We ran r2SCAN, against HSE06's band edges on a substitutional bromine impurity at the selenium site (Br_Se) in ordered GeSe0.75S0.25 [Pmn2_1, no. 31] and found that its donor transition level of the dopant below the conduction-band minimum is 0.05 eV, its deepest defect level measured from the nearest band edge is 0.05 eV and its acceptor level position above E_v is 1.12 eV. We ran a hydrogen-like model (on r2SCAN+rVV10's band mass) on a substitutional oxygen impurity at the nitrogen site (O_N) in ZnIn2GeN4 [I-4, no. 82] (remark: a hydrogen-like estimate) and found that its donor transition level of the dopant below the conduction-band minimum is 0.01 eV and its deepest defect level measured from the nearest band edge is 0.01 eV.